Simulation summary

compound  symmetry  case  theory  remark  result
W  Im-3m  vacancy-mediated Ni diffusion, on W's site, paired with a vacancy of W  DFT (r2SCAN)  this method missed its lab check on differences between solutes  E<sub>a</sub> for diffusion, equilibrium c<sub>v</sub> 5.10 eV; activation energy of diffusion at a fixed vacancy concentration 1.50 eV
additional ruthenium atom in the amorphous AlN matrix  -  mean over cells' lowest sites  HSE06 on r2SCAN geometries  not checked against measurements; a learned potential made the glass  (+/2+) charge transition level above the VBM 1.14 eV; (0/+) charge transition level above the VBM 1.61 eV; (-/0) charge transition level above the VBM 2.41 eV
a-Al<sub>2</sub>O<sub>3</sub> with a surface OH coverage of 7.2 per nm²  -  reaction [C2H5O]* + Ru(tmm)(CO)3 → [C2H5O]Ru(tmm)(CO)2* + CO (Ru(tmm)(CO)3 = tricarbonyl(trimethylenemethane)ruthenium) at a full inhibitor layer of ethanol (bound by EtOH + OH* → C2H5O* + H2O; 5.4 per nm²), less one molecule per cell,, 1.11 nm² cell  ωB97M-V//r2SCAN+rVV10  not checked against measurements; a spectator ligand has slipped on or left its metal; from a constrained structure, not a true saddle; one patch of a glass that a learned potential made; the slab has a lower form; the true top may be higher  TS energy relative to separated reactants 1.45 eV; activation barrier from the adsorbed state 2.23 eV
m-HfO<sub>2</sub>  -  H–Al defect pair (H<sub>i</sub>–Al<sub>Hf</sub>), net spin 1 μB at charge +1 and 0 μB at charge 0  DD-r2SCAN  the same atoms are lower as another defect; the host also self-traps holes; from an extrapolated curve; such barriers missed their lab check, and real ones can be far lower  classical hole capture barrier at charge 0 from the configuration coordinate diagram 0.01 eV; E<sub>b</sub> (Marcus), hole capture, q = 0 0.02 eV
monoclinic (P21/c) HfO2 with Sc on 12.5% of the cation sites and compensating vacancies on 3.12% of the O sites  -  stress-free, one quasi-random Hf28Sc4O62 cell  DFT (r2SCAN)  not checked against measurements  relative energy with respect to the ferroelectric Pca2_1 phase -58.5 meV per formula unit
In<sub>2</sub>O<sub>3</sub> in the amorphous state  -  H atom (of a hydroxyl; nearest O at 0.978 and 2.04 Å; its O has In at 2.19 Å (which has 5 O), In at 2.25 Å (5 O), In at 2.54 Å (6 O)) at interstitial H (charge +1; as a hydroxyl; nearest metals In at 2.6 Å, In at 2.6 Å, In at 2.6 Å, In at 3.1 Å and In at 3.5 Å)  DFT (r2SCAN)  such values missed their lab check, which had only other elements; a learned potential made the glass  C_Q(²H) 0.261 MHz; η<sub>Q</sub> 0.07
wurtzite Zn0.67Mg0.33O with Y on 8.33% of the cation sites and compensating vacancies on 4.17% of the cation sites  -  stress-free, one quasi-random Zn26Mg16Y4O48 cell  r2SCAN+rVV10  -  mean Bader charge on Zn atoms 1.27 e; mean Bader charge on Mg atoms 1.73 e; mean Bader charge on Y atoms 2.17 e; mean Bader charge on O atoms -1.45 e
In-Ga-O in the amorphous phase (In:Ga at. ratio 1:5)  -  In atom (neighbours O at 2.07, 2.12, 2.16, 2.26, 2.29 and 2.52 Å; nearest metal Ga at 2.90 Å; 4.47 Å from the defect) at an O vacancy (charge +1; the missing O was bonded to 3 Ga; nearest metals Ga at 1.6 Å, Ga at 1.8 Å, Ga at 2.1 Å, Ga at 3.2 Å and Ga at 3.9 Å)  DFT (r2SCAN)  not checked against measurements; a learned potential made the glass; this method's Ga and In couplings were 30 to 70% too small in two measured radicals; the isotropic part lacks core polarization; this form is never the stable one in HSE06  isotropic part of the ¹¹⁵In hyperfine tensor 45.2 MHz; principal hyperfine parameter A<sub>ii</sub> of ¹¹⁵In (smallest in magnitude) 43.1 MHz; principal value of A(¹¹⁵In) with the second-largest magnitude 43.8 MHz; largest-magnitude eigenvalue of the In-115 hyperfine matrix 48.8 MHz
HfCp(NMe2)3 adsorbed on bare amorphous InGaZnO4  -  coverage 0.86 per nm², intact  ωB97M-V//r2SCAN+rVV10  not checked against measurements; one small patch, and a learned potential made the glass  adsorption energy E<sub>ads</sub> (negative = exothermic) -3.74 eV
cubic CdTe  -  -  HSE06 (partly with r2SCAN force constants) + Boltzmann transport (3- and 4-phonon and isotope scattering)  well above measurements, though those samples conduct poorly  lattice thermal conductivity at 300 K with a boundary scattering length of 20 nm 1.46 W/(m K); lattice thermal conductivity at 300 K with a boundary scattering length of 100 nm 2.83 W/(m K); lattice thermal conductivity at 300 K with a boundary scattering length of 1000 nm 5.03 W/(m K)
the reaction CH3C(CH)C(CH)CH3* → CH3C(C)C(CH)CH3* + H* on Ru(10-11)  -  -  harmonic transition-state theory on RPBE//rev-vdW-DF2  -  decadic logarithm of the forward rate coefficient in s⁻¹ at 200 °C 11.0; decadic logarithm of the forward rate coefficient in s⁻¹ at 300 °C 11.4; decadic logarithm of the forward rate coefficient in s⁻¹ at 400 °C 11.7; log10 of the backward rate constant in site⁻¹ s⁻¹ at 300 °C and unit coverages 4.7
the reaction CoH(PF3)4* → CoH(PF3)3* + PF3* on Si-terminated CoSi2(111)  -  -  optB88-vdW//rev-vdW-DF2  the same calculation in rev-vdW-DF2 missed its lab check  energy barrier for the surface reaction from the adsorbed initial state 1.55 eV; transition-state energy relative to the gas-phase reactant 0.80 eV
Re at the Σ3 (111)[1-10] symmetric tilt grain boundary of bcc Mo  -  one solute atom per 0.69 nm²  DFT-PBEsol  only its sign in r2SCAN was checked against measurements  Rice-Wang change in work of separation per solute atom, solute at its most stable site on either fracture surface (negative if embrittling) 0.23 eV
gas-phase reaction RuI → Ru + I  -  -  r2SCAN-D4//PBE0-D3(BJ)  not checked against measurements; spin-orbit coupling is treated only roughly  bond dissociation enthalpy, ΔH_298 255.4 kJ/mol
LuAg<sub>4</sub>  I4/m  r2SCAN structure  DFT (r2SCAN)  -  ballistic conductance per unit area across the (001) plane 0.470 ×10¹⁵ S/m²; ballistic conductance per unit area across the (100) plane 0.442 ×10¹⁵ S/m²; ballistic conductance per unit area across the (110) plane 0.462 ×10¹⁵ S/m²; ballistic conductance per unit area across the (101) plane 0.494 ×10¹⁵ S/m²; ballistic conductance per unit area across the (111) plane 0.504 ×10¹⁵ S/m²
the gas-phase protolysis AlF3 + HCl → AlClF2 + HF  -  -  ωB97M-V//ωB97X-D3(BJ)  -  Eckart-barrier tunneling enhancement factor at the highest saddle point at 100 °C 1; Eckart-barrier tunneling enhancement factor at the highest saddle point at 200 °C 1; Eckart-barrier tunneling enhancement factor at the highest saddle point at 300 °C 1; Eckart-barrier tunneling enhancement factor at the highest saddle point at 400 °C 1
dissociative ionization of gaseous FeI<sub>2</sub>(CO) by electron impact to give FeI<sub>2</sub> + CO⁺ + 2 e⁻  -  -  PBE0-D3(BJ)//ωB97X-D3(BJ)  not checked against measurements  thermochemical threshold E<sub>th</sub>(0 K) 14.63 eV
C-for-O substitution in the Mo(110)/a-Al<sub>2</sub>O<sub>3</sub>/Mo(110) stack (excess O: 6.2 nm⁻²)  -  0.9 Å from the electrode's outer plane at interface 1, at a site bonded to 1 Al + 3 Mo, 8.9×10¹³ per cm²  hybrid DFT (HSE06)  one site in one model; the defect moves or rebonds away from this site; includes another atom's leaving its site; includes a wider rearrangement of the stack; not checked against measurements  defect formation energy at the Fermi energy of the electrode relative to graphite and O<sub>2</sub> molecules 2.94 eV
antipolar orthorhombic (Pbca) ZrO<sub>2</sub> doped with 6.25 cat.% Li, charge-compensated by oxygen vacancies on 4.69% of the O sites  -  stress-free, one quasi-random Zr30Li2O61 cell  r2SCAN+rVV10  not checked against measurements  total energy relative to monoclinic 27.1 meV per formula unit
alpha-SnO  P4/nmm  vacancy of O, charge 0, atom: O with 4 Sn at 2.22 to 2.24 Å, 2.7 Å from the defect  r2SCAN ΔSCF  such values missed their lab check  ΔE<sub>B</sub>(O 1s) relative to the perfect crystal -0.05 eV; O 1s initial-state CLS vs. defect-free bulk 0.11 eV; final-state contribution to the O 1s core-level shift relative to the perfect crystal -0.16 eV
polar orthorhombic (Pca21) Hf0.5Zr0.5O2 with Eu on 6.25% of the cation sites and compensating vacancies on 1.56% of the O sites  -  stress-free, one quasi-random Hf15Zr15Eu2O63 cell  hybrid DFT (HSE06)  not checked against measurements; 4f levels left out  calculated band-gap energy (counting any defect levels) 4.94 eV
the gas-phase reaction SiCl3(OPh) → SiCl3 + OPh  -  -  r2SCAN-D4//PBE0-D3(BJ)  not checked against measurements  bond dissociation enthalpy, ΔH_298 376.3 kJ/mol
gas-phase dissociative ionization e⁻ + NiF(dmap) → Ni(dmap) + F⁺ + 2 e⁻  -  dmap: 1-dimethylamino-2-propoxo  r2SCAN-D4//ωB97X-D3(BJ)  not checked against measurements  thermochemical threshold E<sub>th</sub>(0 K) 23.04 eV
w-AlN  -  Ge-for-N substitution, net spin 3 μB at charge +2 and 2 μB at charge +1  HISS  this method missed its lab check  (+/2+) charge transition level above the VBM 2.18 eV; (+/2+) charge transition level below the CBM 4.44 eV